DFT results

formula	space group	theory	largest atomic moment [μB]	magnetisation [T]	lead of parallel spins over the best other order [meV per magnetic atom]
V4Ca3SrO12	Pm	r²SCAN+U+rVV10	0.75	0.00	-34